Calculations on the reaction GaEt3 → GaEt2* + Et* (dissociative adsorption) on bare Si(100)-p(2×2) with buckled dimers (1.18 nm² cell) with r2SCAN+rVV10 yield a d(Ga–Si) of the new bond in the product of 2.40 Å and a d(C–Si) of the new bond in the product of 1.91 Å.